Simulation summary

Calculations on Cl<sub>2</sub>Eu<sub>7</sub>H<sub>12</sub> (space group P-6) with r2SCAN yield a magnetic moment of 2.33 μB/atom.

With r2SCAN, we obtain for FeIrP<sub>2</sub>Sr (space group I-4m2) a magnetic moment of 0.00 μB/atom.

With r2SCAN+U, we obtain for CsF<sub>6</sub>InNp (space group P312) a magnetic moment of 0.33 μB/atom.

Calculations on Au<sub>6</sub>Mn<sub>2</sub>Rh (space group C2/m) with r2SCAN yield a magnetic moment of 0.00 μB/atom.

Calculations on O<sub>3</sub>RbRuSr (space group C2/m) with r2SCAN yield a magnetic moment of 0.00 μB/atom.

With r2SCAN, we obtain for InNi<sub>4</sub>Zr (space group F-43m) a magnetic moment of 0.04 μB/atom.

Calculations on Cl<sub>2</sub>I<sub>4</sub>K<sub>2</sub>Re (space group C2/m) with r2SCAN+rVV10 yield a magnetic moment of 0.00 μB/atom.

With r2SCAN, we obtain for tetragonal Sr$_{2}$CeYCu$_{2}$RuO$_{10}$ (space group I4mm) a magnetic moment of 0.00 μB/atom.

Calculations on FeCoNi6 (space group P4/mmm) with r2SCAN yield a magnetic moment of 1.19 μB/atom.

Calculations on RbCuScBr6 (space group P1) with r2SCAN+rVV10 yield a magnetic moment of 0.00 μB/atom.

With r2SCAN+rVV10, we obtain for Ca<sub>2</sub>La<sub>3</sub>Sb<sub>3</sub> (space group P6<sub>3</sub>/mcm) a magnetic moment of 0.21 μB/atom.

With r2SCAN, we obtain for AuRhZr<sub>2</sub> (space group P4/mmm) a magnetic moment of 0.00 μB/atom.